Simulation summary

A (10-10)-oriented surface of MgSc4PtCu2 in R-3m (d_slab = 4.0 Å) was studied in GGA-PBEsol, where its electronic density of states near the Fermi level (within about 0.2 eV) equals 1.249 states/eV per atom.
Within HISS+SOC, a (100)-oriented surface of LaZnSi in I-4m2 (d_slab = 6.3 Å) is found to have a work function Φ of 3.36 eV.